First-principles data

We ran r²SCAN+rVV10 on a surface N atom (bonded to 5 W; level with the surface's top heavy atom; one of 8 alike) of bare tetragonal W2N(001), of the β-Mo2N type (remark: the surface is metastable, as it has a lower form) and found that its shortest bond length N-W is 2.16 Å and its longest bond length N-W is 2.21 Å.